| crystal | symmetry | theory | theoretical minimum direct band gap [eV] |
|---|---|---|---|
| KSc2AgTe4 | #10 | LAK | 0.819 |